{"formula": "the gas-phase dissociative electron attachment e⁻ + HfOCl → HfCl⁻ + O", "xc": "ωB97M-V//ωB97X-D3(BJ)", "remark": "not checked against measurements", "minimum energy thermochemically required for the reaction at 0 K [eV]": 6.97}